First-principles data

MgPt5Sn (P4/mmm) was studied in DFT-PBEsol, where its density of states within about 0.4 eV of the Fermi level equals 0.648 states/eV per atom. A neutral La-on-Sc antisite in La2Sc2Ge2N (I4/mmm) (35-atom cell) was studied in DFT-PBEsol, where its density of states within about 0.4 eV of the Fermi level equals 0.624 states/eV per atom. An Al-on-Si substitution (site 2 of 3) in Ir3RuY2Si4 (C222) (1 in 12) was studied in DFT-r2SCAN, where its density of states within about 0.4 eV of the Fermi level equals 0.475 states/eV per atom. K substituting for Sr (12-fold site) in Sr2Mg5Si3 (Cmm2) (1 in 6) was studied in DFT-PBEsol, where its density of states within about 0.4 eV of the Fermi level equals 0.300 states/eV per atom. Within SOGGA, a neutral Si-site vacancy (site 1 of 2) in TaSi3C4 (Amm2) (32-atom cell) is found to have a density of states within about 0.4 eV of the Fermi level of 0.106 states/eV per atom. Within DFT-PBEsol, PtNi11Co4Fe16 (Fmmm) is found to have a density of states within about 0.4 eV of the Fermi level of 1.044 states/eV per atom, a spin polarisation near the Fermi level of -19.56 % and a largest spin moment on one atom of 2.584 μB. Ta substituting for Nb (site 3 of 5) in Nb14VSn (P4/mmm) (1 in 28) was studied in SCAN+rVV10, where its density of states within about 0.4 eV of the Fermi level equals 1.102 states/eV per atom. Nb2Pd (Fmmm) was studied in r2SCAN+SOC, where its density of states within about 0.4 eV of the Fermi level equals 0.721 states/eV per atom.